According to RPBE, Ru substituting for Ti at the coincidence interface of C54 TiSi2(001) with Ru(0001) (one impurity atom per 0.79 nm², supercell of 1:3 surface unit cells, 29.9° in-plane rotation, 2% and 1.4% strain applied to ruthenium, indexed with a < b < c) (remark: not checked against measurements; an idealized interface, with no sites tried inside the Ru) has an E_seg at the most stable segregation site, relative to a substitutional site in bulk TiSi2 (negative if bound) of -0.35 eV. According to r2SCAN, P substituting for Ti at the coincidence interface of C54 TiSi2(001) with Ta-terminated WC-type TaN(0001) (substituting for Ti 0.7 Å from the interface plane, one solute atom per 1.38 nm², matched at 7:19 surface cells, rotated by 4.2°, TaN strained by -1.2% and -1.8%, with a the shortest axis and c the longest) (remark: not checked against measurements; an idealized interface, with no sites tried inside the TaN; the host has moments that may be an artifact; the solute relaxes over 1 Å off that site) has a ΔE_seg from a substitutional site in bulk TiSi2 (negative = attractive) of -1.81 eV. According to r2SCAN, Mg substitution for Si at the (113) TB of C54 TiSi2 (one solute atom per 0.72 nm², substituted for Si lying 0.4 Å from the boundary plane, a and c taken as the shortest and longest axes) (remark: not checked against measurements; the solute relaxes over 1 Å off that site) has a ΔE_seg from a substitutional site in bulk TiSi2 (negative = attractive) of -0.98 eV.